PET-MAD-S 1.6 (machine-learned potential) gives a neutral missing selenium atom (V_Se) (site 1 of 6) in ordered GeS0.125Se0.75Te0.125 (P1) (relative to the pure elements, supercell of 32 atoms) an E_f of 1.75 eV.

r2SCAN gives a neutral missing lanthanum atom (V_La) in In1 La1 Mg1 Sr1 (F-43m) (relative to the pure elements, supercell of 32 atoms) (remark: doubtful) an E_f of 1.53 eV.

PBEsol gives a neutral plutonium-on-nickel antisite (Pu_Ni) in Ni2 Pu1 Si2 (I4/mmm) (relative to the pure elements, supercell of 40 atoms) an E_f of 2.12 eV.

optB88-vdW gives a neutral cadmium self-interstitial (Cd_i) in Cd2 Cs2 Po2 S1 (C2/m) (relative to the pure elements, supercell of 28 atoms) (remark: doubtful: it includes the strain energy of another functional's geometry) an E_f of 1.09 eV.

r2SCAN+rVV10 gives neutral interstitial copper (Cu_i) in Lu2Te3 (lutetium(III) telluride) (R-3) (Te-rich environment, 30 atoms per supercell) (remark: doubtful: it includes the strain energy of another functional's geometry) an E_f of 1.28 eV.

rev-vdW-DF2 predicts that a neutral missing aluminum atom (V_Al) in Al3 Ge2 Ni1 Sr3 (P31m) (relative to the pure elements, supercell of 27 atoms) has an E_f of 1.23 eV.

r2SCAN+D3(BJ) predicts that a neutral missing copper atom (V_Cu) (site 1 of 2) in Cu3 La4 O4 S4 (Fmm2) (relative to the pure elements, supercell of 30 atoms) has an E_f of 0.95 eV.

PET-MAD-S 1.6 (machine-learned potential) gives a neutral Te vacancy (next to 1 Hf and 2 Ti) in a sheet of Hf2TiSe4Te2 (27-atom cell, from the pure elements) an E_f of 1.42 eV.

PET-MAD-S 1.6 (machine-learned potential) predicts that a neutral missing silver atom (V_Ag) in AgAt (silver astatide) (F-43m) (At-rich environment, 32 atoms per supercell) has an E_f of -0.75 eV.

r2SCAN gives a neutral P vacancy in NiAs-type AlP (P63/mmc) (48-atom cell, P-rich) an E_f of 2.11 eV.

PET-OMAD-S (machine-learned potential) gives a neutral missing sulfur atom (V_S) (site 2 of 3) in Ga1 In1 S3 (P6_1) (relative to the pure elements, supercell of 30 atoms) an E_f of 2.01 eV.

r2SCAN predicts that a neutral missing rhodium atom (V_Rh) (site 1 of 3) in Ca1 Rh9 Y2 (C2/m) (relative to the pure elements, supercell of 36 atoms) has an E_f of 1.96 eV.

MACE-MPA-0 (machine-learned potential) predicts that a neutral Nb-on-Sn antisite (site 2 of 2) in NbMoSn2S8 (Pmm2) (24-atom cell, from the pure elements) (remark: doubtful: it includes the strain energy of another functional's geometry) has an E_f of -3.04 eV.

PBEsol gives a neutral scandium-on-magnesium antisite (Sc_Mg) in Mg2 Sc1 Y3 (P4/mmm) (relative to the pure elements, supercell of 54 atoms) an E_f of 0.41 eV.

MACE-MPA-0 (machine-learned potential) gives a neutral magnesium-on-copper antisite (Mg_Cu) (site 1 of 2) in Al1 Cu6 Mg1 (P-6m2) (relative to the pure elements, supercell of 24 atoms) an E_f of 0.41 eV.

r2SCAN predicts that a neutral phosphorus-on-sulfur antisite (P_S) (site 1 of 2) in La6 P2 S3 Si1 (C2/m) (relative to the pure elements, supercell of 36 atoms) has an E_f of 1.36 eV.

PBEsol gives a neutral missing oxygen atom (V_O) (site 3 of 7) in Bi4 Li1 Nb3 O14 (C2/c) (relative to the pure elements, supercell of 44 atoms) an E_f of 4.45 eV.

OFR2 gives a neutral missing tellurium atom (V_Te) (site 5 of 6) in Cd1 Hg5 Te6 (P3m1) (relative to the pure elements, supercell of 36 atoms) (remark: doubtful: it includes the strain energy of another functional's geometry) an E_f of 1.57 eV.

LDA gives a neutral tellurium-on-selenium antisite (Te_Se) in a sheet of As2 Se1 Te2 (relative to the pure elements, supercell of 60 atoms) an E_f of 0.45 eV.

HSE06 gives a neutral Sb-on-Ca antisite in Ca2Pd4InSb3 (P-4m2) (30-atom cell, from the pure elements) (remark: doubtful: it includes the strain energy of another functional's geometry) an E_f of 2.62 eV.

r2SCAN+SOC gives a neutral titanium-on-hafnium antisite (Ti_Hf) in Hf1 Sn4 Ti6 (R-3m) (relative to the pure elements, supercell of 44 atoms) (remark: doubtful: it includes the strain energy of another functional's geometry) an E_f of 0.43 eV.

PBEsol predicts that a neutral missing silver atom (V_Ag) (next to 10 Ag and 2 Cr) in Ag7 Cr1 (Fm-3m) (Cr-rich environment, 32 atoms per supercell) has an E_f of 1.36 eV.

PBEsol predicts that a neutral missing calcium atom (V_Ca) (12-fold site) in Ca4 Ir1 (Pm-3m) (Ca-rich environment, 40 atoms per supercell) (remark: doubtful) has an E_f of 0.49 eV.

optB86b-vdW predicts that a neutral nickel-on-zinc antisite (Ni_Zn) (site 1 of 5) in Ni1 Y2 Zn7 (P-4m2) (relative to the pure elements, supercell of 30 atoms) (remark: doubtful: it includes the strain energy of another functional's geometry) has an E_f of -0.02 eV.

WC predicts that a neutral magnesium self-interstitial (Mg_i) in Cu1 Mg3 Pt1 Y3 Zn1 (P3) (relative to the pure elements, supercell of 27 atoms) (remark: doubtful: it includes the strain energy of another functional's geometry) has an E_f of 1.84 eV.

MS0 gives a neutral titanium-on-silicon antisite (Ti_Si) (next to 2 Si, 4 Ta and 2 V) in Si8 Ta2 Ti1 V1 (C2) (relative to the pure elements, supercell of 36 atoms) (remark: doubtful: it includes the strain energy of another functional's geometry) an E_f of -0.57 eV.

r2SCAN+D3(BJ) predicts that a neutral selenium-on-sulfur antisite (Se_S) in Pt1 S1 Se1 (P-3m1) (relative to the pure elements, supercell of 24 atoms) has an E_f of 0.04 eV.

r2SCAN+D4 gives a neutral P vacancy in AcZn2PN4 (I-42m) (32-atom cell, from the pure elements) an E_f of 12.10 eV.

PBEsol predicts that neutral interstitial hydrogen (H_i) in Mo3 Nb2 (P4/mmm) (Mo-rich environment, 40 atoms per supercell) has an E_f of -0.14 eV.

r2SCAN gives neutral interstitial fluorine (F_i) in ordered NbAs0.5P0.5 (Pc) (relative to the pure elements, supercell of 32 atoms) an E_f of -1.52 eV.

optB88-vdW predicts that a neutral niobium-on-zirconium antisite (Nb_Zr) in Ge2 Nb1 Sb2 Zr1 (P4mm) (relative to the pure elements, supercell of 24 atoms) (remark: doubtful: it includes the strain energy of another functional's geometry) has an E_f of 0.86 eV.

N12 gives neutral interstitial hydrogen (H_i) in Mn1 Pt3 Sb8 (R-3) (relative to the pure elements, supercell of 24 atoms) (remark: not the ground state; doubtful: it includes the strain energy of another functional's geometry) an E_f of 0.01 eV.